First-principles data

GGA-PBEsol run on Pt7ZnSi2 (I4/mmm), (100) face, film 5.9 angstroms in thickness finished: vacuum work function = 5.16 eV
LDA run on KSrSb (P63/mmc), (10-10) surface, 20.0 Å film finished: vacuum work function = 3.87 eV
HSE run on CaAu2GaAl, (100) film, about 8 Å thick, with Zn for the outermost Al finished: vacuum work function = 3.70 eV
HSE run on Mg3Au2Zn4 (C2/m), (010) face, film 8.5 angstroms in thickness finished: vacuum work function = 4.04 eV
HSE run on Zr2Co2Sn, (100) film, about 11 Å thick (on the ordered crystal's own axes), with Fe for the outermost Co (remark: doubtful) finished: vacuum work function = 3.59 eV
GGA-PBEsol run on Ga6Sn (P4/nbm), (101) face, film 7.1 angstroms in thickness finished: vacuum work function = 4.06 eV
SCAN+rVV10 run on NbPt, (100)-oriented slab, approximately 9 Å thick, with Ti on the outermost Nb sites finished: vacuum work function = 4.57 eV
r2SCAN+SOC run on CaTl3 (Pm-3m), (111) face, film 5.5 angstroms in thickness finished: vacuum work function = 3.75 eV